Simulation summary

Nb2GaAsS4 (P-3m1) by vdW-DF-C09 (remark: doubtful) => electronic density of states near the Fermi level (within about 0.2 eV) 0.381 states/eV per atom